| Formula | Symmetry | Functional | Remark | m_e* [m_e] |
|---|---|---|---|---|
| Zr2S3Se | C2/m | r2SCAN+rVV10 | doubtful | 0.49 |